DFT results

When zinc titanium nitride (space group #156) is calculated with r2SCAN meta-GGA, the mean Bader atomic volume of zinc is 10.2 Å3, the mean Bader atomic volume of titanium is 7.3 Å3 and the mean Bader atomic volume of nitrogen is 12.4 Å3.